Calculations on V2Mn3Ca2Ra7O20 [R-3m, No. 166] with r2SCAN+U yield a density of 7.02 g cm⁻³ and a formation energy with respect to competing phases of -21 meV per atom. With DFT-PBEsol, we obtain for In8Ag8Te7Se8Cl [C2, No. 5] a density of 5.75 g cm⁻³, a formation energy with respect to competing phases of 52 meV per atom and a D(E_F) of 0.16 per eV per atom. Calculations on γ-AlTi with revTPSS yield a density of 3.91 g cm⁻³ and a D(E_F) of 0.86 per eV per atom. In experiments on AlTi (γ, P4/mmm), the density is 3.83 g/cm³. Calculations on Li2KPSe4 [I-42m, No. 121] with r2SCAN+rVV10 yield a density of 3.42 g cm⁻³, a formation energy with respect to competing phases of -14 meV per atom and a cohesive energy of 3.28 eV atom⁻¹.